Simulation summary

Compound	Symmetry	Case	Functional	Remark	Surface energy per unit area [J m-2]
Sr<sub>6</sub>ZnBi<sub>2</sub>(10-10) surface	P-62m	22.9-Å-thick slab	r²SCAN	-	0.4
Ba2ScO4	I4/mmm	(001) surface, 13.2 Å film	OFR2	doubtful: it includes the strain energy of another functional's geometry	0.6
CsNa<sub>2</sub>TaS<sub>4</sub>(100) surface	I-42m	3.6-Å-thick slab	r2SCAN+SOC	doubtful: it includes the strain energy of another functional's geometry	0.3
TiNi2Ga	P4/mmm	(110) surface, 6.4 Å film	HSE12+SOC	doubtful: it includes the strain energy of another functional's geometry	1.6
RbVCl6	C2/m	(010) surface, 6.9 Å film	PBEsol	-	0.0
VPt<sub>8</sub>(110) surface	I4/mmm	17.6-Å-thick slab	r²SCAN	-	1.9
Ni3In	I4/mmm	(100) surface, 3.8 Å film	PBEsol	-	1.8
ordered Ga<sub>0.75</sub>Al<sub>0.25</sub>P<sub>0.5</sub>Sb<sub>0.5</sub>(11-20) surface	P3m1	10.2-Å-thick slab	PET-OMAD-S (machine-learned potential)	-	0.5
AgSn<sub>4</sub>(101) surface	P4/nbm	4.4-Å-thick slab	r²SCAN	-	0.4
NiCu<sub>3</sub>(001) surface	Pmmn	4.3-Å-thick slab	HSE12s	doubtful: it includes the strain energy of another functional's geometry	1.4
ZrAgAl(110) surface	Cmcm	9.1-Å-thick slab	HISS	doubtful: it includes the strain energy of another functional's geometry	1.9
La<sub>2</sub>Rh<sub>2</sub>In(100) surface	P4/mbm	7.6-Å-thick slab	optB88-vdW	doubtful: it includes the strain energy of another functional's geometry	1.2